1. wurtz-stannite FeCu2SiS4: r²SCAN density ρ 3.94 g/cm^3, ΔE vs. competing phases -8 meV atom⁻¹, crystal binding energy relative to isolated atoms 4.19 eV/atom; vs experiment: density 3.85 g/cm³ (orthorhombic, calculated from X-ray cell)
2. Bi3Ca6O (space group Cc), (1 3 -1) surface plane: r2SCAN+rVV10 surface energy per unit area 0.59 J/m^2
3. HfIn (space group R-3m): r²SCAN density ρ 10.96 g/cm^3, ΔE vs. competing phases 134 meV atom⁻¹, crystal binding energy relative to isolated atoms 4.50 eV/atom, electronic density of states at the Fermi level N(E_F) 0.73 per eV per atom
4. ScInO3 (space group P63cm): r2SCAN's bands fitted to HSE06's (with spin-orbit coupling) E_g used (HSE06+SOC) 3.47 eV
5. AlInZnTe4 (space group I-4), (1 0 2) surface plane: r²SCAN surface energy per unit area 0.41 J/m^2
6. Y2CTe (space group P6_3/mmc): HSE phonon mean free path at 50% cumulative lattice thermal conductivity at 300 K (BTE, HSE06) 16.0 nm, four-phonon scattering fraction for heat-carrying phonons at 300 K (BTE, HSE06) 6.7 %, HSE06 isotope effect P = κ_pure/κ_nat − 1 on the lattice thermal conductivity at 300 K 1.8 %
7. Ga2Co4FeV (space group R-3m): r²SCAN average volume per atom 11.7 Å^3/atom
8. ZrCu2Te3 (space group C2/m), (1 0 -1) surface plane: GGA-PBEsol surface energy per unit area 0.32 J/m^2